Computed values

We ran LDA on Li2VNbO6 in R3 (on the lattice of Li2TaNbO6) and found that its hole mass (harmonic mean over directions) is 1.914 m_e. When Sn2BiTaO6 in Pmm2 is calculated with LDA (remark: doubtful), the hole mass (harmonic mean over directions) is 1.437 m_e. We ran r²SCAN on monoclinic ScIn₂AlN₄ in C2/m and found that its hole mass (harmonic mean over directions) is 0.488 m_e. We ran RPBE on anti-Ruddlesden-Popper Sr₄Sb₂O in I4/mmm and found that its hole mass (harmonic mean over directions) is 0.278 m_e, its shear modulus (Hill average) is 27.22 GPa, its Young's modulus (Hill average) is 66.68 GPa, its elastic constant C11 is 82.01 GPa and its elastic constant C12 is 20.57 GPa. When monoclinic MnBiS₂Cl in C2/m (+1% biaxial strain in the (001) plane) is calculated with PBEsol (remark: doubtful: the gap is so narrow that the bands may be inverted), the hole mass (harmonic mean over directions) is 0.531 m_e. We ran LDA on triclinic arsenic trisulfide in P1̄ and found that its hole mass (harmonic mean over directions) is 1.153 m_e. We ran PBEsol on trigonal ScCu₂GaO₄ in P3̄m1 (remark: doubtful) and found that its hole mass (harmonic mean over directions) is 1.250 m_e. When Cd5Zn2S7 in R3m is calculated with PBEsol, the hole mass (harmonic mean over directions) is 0.346 m_e. We ran LDA on rhombohedral Mg₂TiGeO₆ in R3 (-3% biaxial strain in the (0001) plane, other dimensions held) (remark: doubtful: the differences between the cells may be largely numerical noise or rounding) and found that its hole mass (harmonic mean over directions) is 1.302 m_e. When trigonal SrBa₂F₆ in P3̄m1 is calculated with optB88-vdW (remark: doubtful), the hole mass (harmonic mean over directions) is 5.284 m_e. We ran r²SCAN on tetragonal SrCaTi₂O₆ in P4/mmm (remark: doubtful) and found that its hole mass (harmonic mean over directions) is 1.156 m_e. We ran r²SCAN on a two-dimensional structure of AlPN₂ (-0.8% biaxial strain in its plane) (remark: doubtful) and found that its hole mass (harmonic mean over directions) is 1.693 m_e. When orthorhombic Ge₂Si in Imm2 (at 4 GPa) is calculated with PBEsol, the hole mass (harmonic mean over directions) is 0.135 m_e. We ran r²SCAN on rhombohedral SnSi₆C₇ in R3m (at 4 GPa) and found that its hole mass (harmonic mean over directions) is 0.607 m_e. When tetragonal Ge₂HfZrO₆ in P4/mmm is calculated with PBE (remark: doubtful), the hole mass (harmonic mean over directions) is 1.665 m_e. When rutile hafnium oxide is calculated with PBEsol, the hole mass (harmonic mean over directions) is 1.942 m_e. We ran PBE on a two-dimensional structure of tungsten ditelluride (-0.75% biaxial strain in its plane) and found that its hole mass (harmonic mean over directions) is 0.423 m_e, its energy relative to the unstrained cell is 1.824 meV/atom and its mean in-plane stress, positive in tension is -0.804 N/m. We ran GLLB-SC on tetragonal BaSrHf₂O₆ in P4/mmm (+3% shear strain between [110] and [001]) (remark: doubtful) and found that its hole mass (harmonic mean over directions) is 1.459 m_e. We ran PBE+D4 on cubic RbCdF3 in Pm-3m (remark: doubtful) and found that its hole mass (harmonic mean over directions) is 0.981 m_e. We ran PBEsol on Cd3ZnSe4 in P3m1 (+3% uniaxial strain along [11-20]) and found that its hole mass (harmonic mean over directions) is 0.168 m_e, its energy relative to the unstrained cell is 3.217 meV/atom and its uniaxial stress, positive in tension is 1.328 GPa. When rhombohedral LaGaSc₂O₆ in R3 is calculated with r2SCAN+rVV10 (remark: doubtful), the hole mass (harmonic mean over directions) is 2.050 m_e. When trigonal W₂Mo₂Se₅Te₃ in P3m1 is calculated with PBE+D3(BJ) (remark: doubtful: the gap is so narrow that the bands may be inverted), the hole mass (harmonic mean over directions) is 1.040 m_e. We ran PBE on Pb2Si3C5 in P3m1 (remark: doubtful: the gap is so narrow that the bands may be inverted) and found that its hole mass (harmonic mean over directions) is 0.244 m_e. When hexagonal Y₃CdAlS₇ in P6₃ (+1.5% biaxial strain in the (0001) plane) is calculated with PBEsol (remark: doubtful), the hole mass (harmonic mean over directions) is 0.998 m_e. When rhombohedral Na₂BiNbO₆ in R3 is calculated with PBEsol, the hole mass (harmonic mean over directions) is 3.522 m_e. When monoclinic Ti₃SiO₈ in P2/m (-2.4% biaxial strain in the (001) plane) is calculated with LAK, the hole mass (harmonic mean over directions) is 3.044 m_e. We ran PBE on rhombohedral In₃AlO₆ in R3 (remark: doubtful) and found that its hole mass (harmonic mean over directions) is 1.716 m_e. We ran PBE on monoclinic YLuSi₂O₇ in C2 (+0.8% uniaxial strain along [001]) (remark: doubtful) and found that its hole mass (harmonic mean over directions) is 2.671 m_e. When NaCO2 in P21/c is calculated with GLLB-SC (remark: doubtful), the hole mass (harmonic mean over directions) is 3.109 m_e. We ran WC on cubic cadmium telluride and found that its hole mass (harmonic mean over directions) is 0.131 m_e. In the lab, CdTe (F-43m) shows a hole mass of 0.63 m_e. We ran PBE on tetragonal Ba₂ZrSnO₆ in P4/mmm (remark: doubtful) and found that its hole mass (harmonic mean over directions) is 1.152 m_e. When CsScSeTe in Fmmm is calculated with PBE (remark: doubtful), the hole mass (harmonic mean over directions) is 1.817 m_e.